{"compound": "Sc3Pt4Ge4", "space_group": "Immm", "method": "r2SCAN", "net magnetization [Bohr magnetons per atom]": 0.00}
{"compound": "Bi2MgTe4", "space_group": "R-3m", "method": "r2SCAN+rVV10", "net magnetization [Bohr magnetons per atom]": 0.00}
{"compound": "inverse weberite Fe2F5·2H2O", "observed": "saturation moment per atom 0.0631 μB (powder, spontaneous moment, low temperature, magnetization)", "method": "r2SCAN+U", "remark": "the magnetic order is undecided", "net magnetization [Bohr magnetons per atom]": 0.00}
{"compound": "K2CrCl4", "space_group": "P4/mmm", "method": "r2SCAN+rVV10", "net magnetization [Bohr magnetons per atom]": 0.00}
{"compound": "ThTcB4", "space_group": "Cmmm", "method": "r2SCAN", "net magnetization [Bohr magnetons per atom]": 0.00}
{"compound": "NbCo3", "space_group": "P63/mmc", "observed": "NbCo3 (C15, Fd-3m): saturation moment per atom 0.128 μB", "method": "r2SCAN", "net magnetization [Bohr magnetons per atom]": 0.00}
{"compound": "thorium nitride iodide (ThNI)", "space_group": "P-3m1", "method": "r2SCAN+rVV10", "net magnetization [Bohr magnetons per atom]": 0.00}
{"compound": "ordered CsSn0.5Ge0.5Br3", "space_group": "R3m", "method": "r2SCAN+rVV10", "net magnetization [Bohr magnetons per atom]": 0.00}